Computed values

Task: estimate the MACE-MPA-0 (machine-learned potential) result for the Mg2CaP2O8 (10-11) surface in P-3, #147 (7.7 Å film).
Answer: surface formation energy 0.51 J/m2

Q: What does PET-OMAD-S (machine-learned potential) give for the Ir2Mg2Sr (100) surface in I4/mmm, #139 (6.5 Å film)?
A: The surface formation energy is 1.22 J/m2.

Q: What does LDA give for the BSi2P (110) surface in I-42d, #122 (15.8 Å film) (remark: doubtful: it includes the strain energy of another functional's geometry)?
A: The surface formation energy is 1.92 J/m2.

Task: estimate the PET-MAD-S 1.6+D3(BJ) (machine-learned potential) result for the (010) surface of Cd2ZnWO6 in P21/c (11.0 Å film).
Answer: surface formation energy 1.14 J/m2

Task: estimate the LDA result for the Sc2SiSe (11-20) surface in R-3m, #166 (3.8 Å film) (remark: doubtful: it includes the strain energy of another functional's geometry).
Answer: surface formation energy 1.30 J/m2

Task: estimate the PBEsol result for the orthorhombic perovskite RhSmO3 (100) surface (5.7 Å film).
Answer: surface formation energy 1.30 J/m2

Q: What does MS1 give for the (001) surface of NbPtAu in Cmcm (9.2 Å film) (remark: doubtful: it includes the strain energy of another functional's geometry)?
A: The surface formation energy is 2.10 J/m2.

Q: What does vdW-DF2 give for the diiron silicide (101) surface in P4/mmm, #123 (10.5 Å film) (remark: doubtful: it includes the strain energy of another functional's geometry)?
A: The surface formation energy is 1.85 J/m2.

Q: What does HSE06 give for the Ba2O (100) surface in P4/nmm, #129 (7.6 Å film) (remark: doubtful: it includes the strain energy of another functional's geometry)?
A: The surface formation energy is 0.27 J/m2.

Task: estimate the LDA result for the Ni3Rh (111) surface in Pm-3m, #221 (8.2 Å film) (remark: doubtful: it includes the strain energy of another functional's geometry).
Answer: surface formation energy 2.41 J/m2

Task: estimate the MACE-MPA-0 (machine-learned potential) result for the CuLuO3 (100) surface in Pnma, #62 (6.1 Å film).
Answer: surface formation energy 0.85 J/m2

Task: estimate the r2SCAN+rVV10 result for the Pd10Mn (100) surface in C2/m, #12 (13.4 Å film) (remark: doubtful: it includes the strain energy of another functional's geometry).
Answer: surface formation energy 2.16 J/m2